DFT results

r2SCAN predicts that an O atom (neighbours Ga at 1.89 Å (which has 5 O), Zn at 2.11 Å (5 O), In at 2.14 Å (5 O), In at 2.29 Å (5 O); 2.58 Å from the defect) at an O vacancy holding one H (charge +1; as H on metal; the missing O was bonded to 3 In and 1 Zn; nearest metals Zn at 1.8 Å, In at 2.2 Å, In at 2.3 Å, In at 2.5 Å and Zn at 3.0 Å) in InGaZnO4 with an amorphous structure (remark: such values missed their lab check; a learned potential made the glass) has a ¹⁷O NMR quadrupolar coupling parameter C_Q of 4.00 MHz and an asymmetry ηQ of the quadrupole coupling tensor of 0.43. HSE06 on r2SCAN geometries predicts that an O atom (bonded to 3 Ga; 3.66 Å from the defect) at interstitial H (charge -1; as a hydroxyl; nearest metals Ga at 2.5 Å, Zn at 2.5 Å, Ga at 2.6 Å, In at 3.0 Å and Zn at 3.4 Å) in amorphous In-Ga-Zn oxide (In:Ga:Zn = 1:3:2) (remark: such values missed their lab check; a learned potential made the glass; metals trap two of the electrons, and in HSE06 such forms are almost never as stable as charge +1) has a ¹⁷O NMR quadrupolar coupling parameter C_Q of 5.52 MHz. r2SCAN with semicore states predicts that an O atom (bonded to 1 In, 2 Ga and 1 Zn at 1.84 to 2.11 Å) in In-Ga-Zn oxide (amorphous, 1:3:6 metal atomic ratio) (pristine, quenched model 3) (remark: such values missed their lab check; a learned potential made the glass) has a ¹⁷O NMR quadrupolar coupling parameter C_Q of 3.12 MHz. LAK on r2SCAN geometries gives an O atom (bonded to 3 In at 2.06 to 2.14 Å) in In-Ga-Zn oxide (amorphous, 3:1:2 metal atomic ratio) (pristine, quenched model 1) (remark: such values missed their lab check; a learned potential made the glass) a ¹⁷O NMR quadrupolar coupling parameter C_Q of 4.51 MHz. HSE06 on r2SCAN geometries gives an O atom (bonded to 3 In; 3.67 Å from the defect) at interstitial H (charge -1; as a hydroxyl; nearest metals In at 2.5 Å, In at 2.5 Å, In at 2.6 Å, In at 2.8 Å and In at 2.8 Å) in amorphous In2O3 (remark: such values missed their lab check; a learned potential made the glass; it may ionize in a larger cell; metals trap two of the electrons, and in HSE06 such forms are almost never as stable as charge +1; includes a lasting rearrangement of the glass) a ¹⁷O NMR quadrupolar coupling parameter C_Q of 5.13 MHz. r2SCAN gives an O atom (bonded to 3 In and 1 Zn; 2.88 Å from the defect) at an O vacancy holding one H (charge +1; as H on metal; the missing O was bonded to 3 In; nearest metals In at 2.0 Å, In at 2.1 Å, In at 2.8 Å, In at 3.3 Å and In at 3.7 Å) in amorphous In-Zn oxide (In:Zn = 2:1) (remark: such values missed their lab check; a learned potential made the glass) a ¹⁷O NMR quadrupolar coupling parameter C_Q of -1.87 MHz and an asymmetry ηQ of the quadrupole coupling tensor of 0.51. r2SCAN gives an O atom (bonded to 2 In and 3 Zn; to 2 In and 2 Zn without the defect; 3.07 Å from the defect) at an O vacancy holding two H (charge 0; as two H on metals; the missing O was bonded to 1 In and 2 Zn; nearest metals Zn at 2.2 Å, In at 2.2 Å, Zn at 2.4 Å, In at 2.9 Å and Zn at 3.2 Å) in In-Ga-Zn oxide (amorphous, 2:1:3 metal atomic ratio) (remark: such values missed their lab check; a learned potential made the glass; the sign means little, as η is near 1) a ¹⁷O NMR quadrupolar coupling parameter C_Q of -2.01 MHz and an asymmetry ηQ of the quadrupole coupling tensor of 0.91. r2SCAN gives an O atom (bonded to 2 In and 1 Ga; 3.71 Å from the defect) at an O vacancy holding one H (charge +1; as H on metal; the missing O was bonded to 3 In and 1 Ga; nearest metals In at 2.1 Å, Ga at 2.1 Å, In at 2.4 Å, In at 2.6 Å and In at 3.3 Å) in a-In-Ga-O (cation ratio In:Ga = 2:1) (remark: such values missed their lab check; a learned potential made the glass) a ¹⁷O NMR quadrupolar coupling parameter C_Q of 5.12 MHz and an asymmetry ηQ of the quadrupole coupling tensor of 0.42. r2SCAN gives an O atom (bonded to 1 In, 1 Ga and 2 Zn; 3.09 Å from the defect) at interstitial H (charge -1; as a hydroxyl; nearest metals Ga at 2.3 Å, Zn at 2.5 Å, Zn at 2.5 Å, Zn at 2.5 Å and Ga at 2.6 Å) in In-Ga-Zn oxide (amorphous, 4:2:3 metal atomic ratio) (remark: such values missed their lab check; a learned potential made the glass; it may ionize in a larger cell; metals trap two of the electrons, and in HSE06 such forms are almost never as stable as charge +1) a ¹⁷O NMR quadrupolar coupling parameter C_Q of 2.08 MHz and an asymmetry ηQ of the quadrupole coupling tensor of 0.44. r2SCAN predicts that an O atom (bonded to 3 In and 1 Ga; 3.86 Å from the defect) at an O vacancy holding one H (charge +1; as H on metal; the missing O was bonded to 4 In; nearest metals In at 2.0 Å, In at 2.3 Å, In at 2.6 Å, In at 2.6 Å and In at 3.5 Å) in In-Ga-Zn oxide (amorphous, 4:1:1 metal atomic ratio) (remark: such values missed their lab check; a learned potential made the glass) has a ¹⁷O NMR quadrupolar coupling parameter C_Q of -1.92 MHz and an asymmetry ηQ of the quadrupole coupling tensor of 0.78. LAK on r2SCAN geometries gives an O atom (bonded to 4 Ga; 3.04 Å from the defect) at interstitial H (charge -1; as H on metal; nearest metals Ga at 1.5 Å, Ga at 3.0 Å, Ga at 3.1 Å, Ga at 3.1 Å and Ga at 3.2 Å) in Ga2O3 with an amorphous structure (remark: such values missed their lab check; a learned potential made the glass; usually not the lowest form at this charge) a ¹⁷O NMR quadrupolar coupling parameter C_Q of 4.15 MHz. LAK on r2SCAN geometries gives an O atom (bonded to 1 In, 1 Ga and 1 Zn; 3.04 Å from the defect) at an O vacancy (charge +2; the missing O was bonded to 1 Ga and 3 Zn; nearest metals Zn at 2.2 Å, Zn at 2.4 Å, Ga at 2.7 Å, Zn at 2.9 Å and In at 3.5 Å) in In-Ga-Zn oxide (amorphous, 1:2:1 metal atomic ratio) (remark: such values missed their lab check; a learned potential made the glass) a ¹⁷O NMR quadrupolar coupling parameter C_Q of 4.30 MHz. HSE06 on r2SCAN geometries gives an O atom (bonded to 2 In, 1 Ga and 1 Zn; 3.20 Å from the defect) at interstitial H (charge -1; as a hydroxyl; nearest metals Zn at 2.3 Å, Zn at 2.4 Å, In at 2.7 Å, In at 2.7 Å and In at 3.1 Å) in amorphous In-Ga-Zn oxide (In:Ga:Zn = 5:1:6) (remark: such values missed their lab check; a learned potential made the glass; metals trap two of the electrons, and in HSE06 such forms are almost never as stable as charge +1; includes a lasting rearrangement of the glass; the sign means little, as η is near 1) a ¹⁷O NMR quadrupolar coupling parameter C_Q of -2.79 MHz. LAK on r2SCAN geometries gives an O atom (bonded to 2 In, 1 Ga and 1 Zn at 2.02 to 2.34 Å) in In-Ga-Zn oxide (amorphous, 2:1:1 metal atomic ratio) (pristine, quenched model 6) (remark: such values missed their lab check; a learned potential made the glass) a ¹⁷O NMR quadrupolar coupling parameter C_Q of 2.39 MHz. r2SCAN predicts that an O atom (bonded to 1 In and 2 Ga; 2.96 Å from the defect) at an O vacancy holding one H (charge -1; as H on metal; the missing O was bonded to 1 In and 2 Ga; nearest metals Ga at 1.7 Å, In at 1.8 Å, Ga at 2.3 Å, Ga at 3.2 Å and Ga at 3.3 Å) in In-Ga-Zn oxide (amorphous, 1:4:1 metal atomic ratio) (remark: such values missed their lab check; a learned potential made the glass; metals trap two of the electrons, and in HSE06 such forms are almost never as stable as charge +1) has a ¹⁷O NMR quadrupolar coupling parameter C_Q of 5.49 MHz and an asymmetry ηQ of the quadrupole coupling tensor of 0.21. r2SCAN with semicore states predicts that an O atom (bonded to 2 Ga and 1 Zn at 1.83 to 1.99 Å) (the higher in coupling of 2 such) in amorphous Ga-Zn oxide (Ga:Zn = 5:1) (defect-free, quenched sample 2) (remark: such values missed their lab check; a learned potential made the glass) has a ¹⁷O NMR quadrupolar coupling parameter C_Q of 5.45 MHz. r2SCAN with semicore states gives an O atom (bonded to 1 In and 2 Ga at 1.80 to 2.17 Å) (the higher in coupling of 2 such) in In-Ga-Zn oxide (amorphous, 2:2:1 metal atomic ratio) (pristine, quenched model 3) (remark: such values missed their lab check; a learned potential made the glass) a ¹⁷O NMR quadrupolar coupling parameter C_Q of 5.06 MHz. HSE06 on r2SCAN geometries gives an O atom (bonded to 3 In and 1 Ga at 1.95 to 2.42 Å) in In-Ga-Zn oxide (amorphous, 10:1:1 metal atomic ratio) (pristine, quenched model 2) (remark: such values missed their lab check; a learned potential made the glass) a ¹⁷O NMR quadrupolar coupling parameter C_Q of -2.02 MHz. r2SCAN predicts that an O atom (bonded to 1 In and 2 Ga; 3.44 Å from the defect) at an O vacancy holding one H (charge +1; as H on metal; the missing O was bonded to 1 In and 2 Ga; nearest metals Ga at 1.8 Å, In at 2.2 Å, Ga at 2.3 Å, Ga at 3.4 Å and Ga at 3.7 Å) in a-In-Ga-O (cation ratio In:Ga = 1:5) (remark: such values missed their lab check; a learned potential made the glass) has a ¹⁷O NMR quadrupolar coupling parameter C_Q of 4.67 MHz and an asymmetry ηQ of the quadrupole coupling tensor of 0.21. HSE06 on r2SCAN geometries gives an O atom (of a hydroxyl; neighbours Zn at 2.03 Å (which has 4 O), Zn at 2.04 Å (4 O), Zn at 2.09 Å (4 O); H at 1.003 Å; 1.0 Å from the defect) at interstitial H (charge +1; as a hydroxyl; nearest metals Zn at 2.3 Å, Zn at 2.4 Å, Zn at 2.4 Å, Zn at 2.6 Å and Zn at 2.6 Å) in a-In-Zn-O (cation ratio In:Zn = 1:3) (remark: such values missed their lab check; a learned potential made the glass) a ¹⁷O NMR quadrupolar coupling parameter C_Q of -3.81 MHz and an asymmetry ηQ of the quadrupole coupling tensor of 0.41.